Task: estimate the vdW-DF2 result for LiHg5O3F5 in R3m (on the lattice of LiCd5O3F5) (remark: doubtful).
Answer: average DOS within approximately ±0.4 eV of the Fermi level 0.102 states/eV per atom

Q: What does r2SCAN+D3(BJ)-ATM give for orthorhombic zirconium niobium oxide Zr4NbO10 in #71?
A: The average DOS within approximately ±0.4 eV of the Fermi level is 0.319 states/eV per atom.

Task: estimate the PBE result for monoclinic lead silicide Pb5Si6 in #15 (P = 6 GPa).
Answer: average DOS within approximately ±0.4 eV of the Fermi level 0.435 states/eV per atom

Q: What does LDA give for SrHfMn2Ga10 in Pmmm?
A: The average DOS within approximately ±0.4 eV of the Fermi level is 0.602 states/eV per atom.

Q: What does PBE give for orthorhombic FeSn2 (iron distannide) in #69?
A: The average DOS within approximately ±0.4 eV of the Fermi level is 0.512 states/eV per atom and the maximum atom-resolved spin moment is 1.691 μ_B.
Measurements on FeSn2 (C16 (CuAl2 type), I4/mcm) find an ordered moment of 1.64 μB (for Fe, 5 K).

Task: estimate the PBE result for B7N4P3 in R3m (-0.75% biaxial strain in the (0001) plane).
Answer: average DOS within approximately ±0.4 eV of the Fermi level 0.047 states/eV per atom

Task: estimate the PBEsol result for monoclinic molybdenum chromium nitride Mo3CrN4 in #12.
Answer: average DOS within approximately ±0.4 eV of the Fermi level 0.537 states/eV per atom and maximum atom-resolved spin moment 0.962 μ_B

Q: What does RPBE give for monoclinic manganese zinc oxide Mn4ZnO8 in #12 (remark: doubtful)?
A: The average DOS within approximately ±0.4 eV of the Fermi level is 0.338 states/eV per atom and the spin polarization near the Fermi level is 50.45 %.

Q: What does LDA give for monoclinic Mo2S5Se3Ta2 in #6 (remark: doubtful)?
A: The average DOS within approximately ±0.4 eV of the Fermi level is 0.465 states/eV per atom.

Task: estimate the rev-vdW-DF2 result for trigonal C2Ge5Pb in #156 (P = 1 GPa).
Answer: average DOS within approximately ±0.4 eV of the Fermi level 0.200 states/eV per atom

Task: estimate the r2SCAN result for orthorhombic niobium tungsten selenide NbW3Se8 in #44 ([001] axis strained uniaxially by -4.5%) (remark: doubtful).
Answer: average DOS within approximately ±0.4 eV of the Fermi level 0.270 states/eV per atom

Task: estimate the AM05 result for NbZrCrN3 in P3m1.
Answer: average DOS within approximately ±0.4 eV of the Fermi level 0.413 states/eV per atom and maximum atom-resolved spin moment 2.315 μ_B

Q: What does MS2 give for cubic zinc copper rhodium oxide ZnCuRh4O8 in #216 ((111) biaxial strain, ε = -3.6%)?
A: The average DOS within approximately ±0.4 eV of the Fermi level is 0.381 states/eV per atom.

Task: estimate the r2SCAN result for HfTi6N7 in I4/mmm (+2% biaxial strain in the (001) plane).
Answer: average DOS within approximately ±0.4 eV of the Fermi level 0.427 states/eV per atom, energy difference ΔE with respect to the unstrained lattice 14.97 meV per atom and mean in-plane normal stress in the tension-positive convention 11.79 GPa

Q: What does optB88-vdW give for monoclinic Re3S6Se2Sn in #6?
A: The average DOS within approximately ±0.4 eV of the Fermi level is 0.342 states/eV per atom.

Task: estimate the PBE result for orthorhombic MnSe2 (manganese diselenide) in #62 (using the MnS2 cell parameters).
Answer: average DOS within approximately ±0.4 eV of the Fermi level 0.597 states/eV per atom and maximum atom-resolved spin moment 2.222 μ_B
When unstrained MnSe2 (cubic, Pa-3) is measured, the ordered moment is 5 μB (for Mn, 4.2 K).

Q: What does LDA give for orthorhombic CN2Ti3 in #69?
A: The average DOS within approximately ±0.4 eV of the Fermi level is 0.343 states/eV per atom.

Task: estimate the PBEsol result for orthorhombic titanium niobium vanadium nitride Ti3Nb2VN6 in #38 ((001) biaxial strain, ε = +1.5%).
Answer: average DOS within approximately ±0.4 eV of the Fermi level 0.470 states/eV per atom

Q: What does PBEsol give for anti-Th3P4-type La4Sb3?
A: The average DOS within approximately ±0.4 eV of the Fermi level is 0.906 states/eV per atom.

Q: What does optB88-vdW give for rhombohedral Mg-La-Ni compound Mg2LaNi9 in #166 ((0001) biaxial strain, ε = -0.5%)?
A: The average DOS within approximately ±0.4 eV of the Fermi level is 0.989 states/eV per atom and the maximum atom-resolved spin moment is 0.202 μ_B.

Q: What does PBE+D3(BJ) give for WMo2VTe8 in Pm (+2.4% biaxial strain in the (001) plane, other dimensions held)?
A: The average DOS within approximately ±0.4 eV of the Fermi level is 0.401 states/eV per atom, the energy difference ΔE with respect to the unstrained lattice is 14.85 meV per atom and the mean in-plane normal stress in the tension-positive convention is 3.971 GPa.

Task: estimate the PBE result for orthorhombic iridium nickel silicide IrNi4Si10 in #71.
Answer: average DOS within approximately ±0.4 eV of the Fermi level 0.231 states/eV per atom

Q: What does PBE+D3(BJ) give for cubic barium antimonide BaSb2 in #205?
A: The average DOS within approximately ±0.4 eV of the Fermi level is 1.232 states/eV per atom and the energy difference ΔE with respect to the P21/m phase is 564.6 meV per atom.

Q: What does PBE give for monoclinic Ta-Nb-Al compound TaNbAl6 in #12 (C2/m chemical order, 50% hetero-pairs)?
A: The average DOS within approximately ±0.4 eV of the Fermi level is 0.161 states/eV per atom.